Calculated properties

Crystal, Space group, Method, "Distance in reciprocal space between the Weyl nodes nearest the Fermi level, from the r2SCAN meta-GGA [Å⁻¹]"
Sc2RhIn, #123, r2SCAN with spin-orbit coupling, 0.00